DFT results

Within DD-RSH-CAM, Au on Si's site in Si2CN4 (Aea2) (remark: this charge state isn't settled) is found to have a distance from the Au atom to its nearest neighbour, C (charge +1) of 1.92 Å, a displacement of the Au atom from the lattice site (charge +1) of 1.34 Å, a distance from the Au atom to its nearest neighbour, N (charge -1) of 1.99 Å, a displacement of the Au atom from the lattice site (charge -1) of 0.56 Å, a distance from the Au atom to its nearest neighbour, N (charge -2) of 2.02 Å and a displacement of the Au atom from the lattice site (charge -2) of 0.70 Å.